DFT results

N2O adsorbed on the clean GaAs(110) surface, associative (non-dissociative) adsorption at 0.74 nm⁻² by r²SCAN+rVV10 (remark: at best metastable, as a reacted form is lower in r2SCAN+rVV10) => shortest bond from adsorbate N to surface Ga 2.48 Å, largest change in N-O bond length on adsorption -0.009 Å, largest change in N-N bond length on adsorption 0.000 Å